hybrid DFT (HSE06) run on BaCaHgP2 (P1, triclinic), P1 order with 50% unlike pairs finished: calculated Eg = 1.07 eV
WC run on F6NNaRb2 (Fm-3m, cubic) finished: calculated Eg = 2.93 eV
hybrid DFT (HSE06) run on Ge2O6PbSr (Fm-3m, cubic), -1.5% uniaxial strain along [111] finished: calculated Eg = 1.32 eV
DFT (r2SCAN) run on La2LuO9Y3 (P3m1, trigonal), -2.4% uniaxial strain along [0001] finished: calculated Eg = 4.49 eV